## orthorhombic K4Te2(CO3) in No. 59
HSE06 results
theoretical smallest direct band-gap energy Eg,dir: 1.92 eV

## GdFe(NH2)6 in P-1
r2SCAN+rVV10 results
theoretical smallest direct band-gap energy Eg,dir: 1.47 eV

## monoclinic RbBa2Nb3O10 in No. 8
HSE06 results
theoretical smallest direct band-gap energy Eg,dir: 3.74 eV

## cubic MnHfF6 in No. 225
r2SCAN+U+rVV10 results
theoretical smallest direct band-gap energy Eg,dir: 4.98 eV

## rhombohedral lead metatantalate in No. 166
r2SCAN results
theoretical smallest direct band-gap energy Eg,dir: 3.71 eV

## tetragonal RbYTe5 in No. 100
HSE06 results
theoretical smallest direct band-gap energy Eg,dir: 0.97 eV

## rhombohedral Ba3Tm4O9 in No. 146
HSE06 results
remark: 4f levels left out
theoretical smallest direct band-gap energy Eg,dir: 5.17 eV

## BiB2O3F3 in P1
r2SCAN results
theoretical smallest direct band-gap energy Eg,dir: 5.74 eV

## orthorhombic SnICl in No. 62
HSE06 results
theoretical smallest direct band-gap energy Eg,dir: 3.15 eV

## rhombohedral Pt4Si3P2S3 in No. 146
HSE06 results
theoretical smallest direct band-gap energy Eg,dir: 2.10 eV
volumetric mass density: 8.91 g/cm3
E_hull (compound itself excluded from the hull): 21 meV atom⁻¹

## tetragonal cesium lithium sulfate in No. 125
HSE06 results
theoretical smallest direct band-gap energy Eg,dir: 7.02 eV

## K2Na2ZnAs2 in R-3m
HSE06 results
theoretical smallest direct band-gap energy Eg,dir: 1.26 eV